Calculated properties

[r2SCAN] Tb/InAlP₂(001) metal-semiconductor junction: interface energy = -3.13 J/m²
[r2SCAN] Cr/InGaP₂(110) metal-semiconductor junction: interface energy = 1.29 J/m²
[r2SCAN] Ru/BP(001) metal-semiconductor junction: interface energy = 1.25 J/m²
[r2SCAN] YSi/AlAs(110) metal-semiconductor junction: interface energy = -0.387 J/m²
[r2SCAN] Dy/ZnSe(001) metal-semiconductor junction: interface energy = -3.36 J/m²
[r2SCAN] In/AlP(001) metal-semiconductor junction: interface energy = 0.448 J/m²
[r2SCAN] Ta/CdSe(101̄0) metal-semiconductor junction: interface energy = 0.294 J/m²
[r2SCAN] Ti₅Ge₃/InGaAs₂(001) metal-semiconductor junction: interface energy = 0.230 J/m²
[r2SCAN] Pb/BAs(001) metal-semiconductor junction: interface energy = 0.547 J/m²
[r2SCAN] MoSi₂/Ga₂AsSb(001) metal-semiconductor junction: interface energy = 1.79 J/m²
[r2SCAN] Ta/GaP(110) metal-semiconductor junction: interface energy = -0.185 J/m²
[r2SCAN] Pt on Ge(001): interface energy = -2.16 J/m²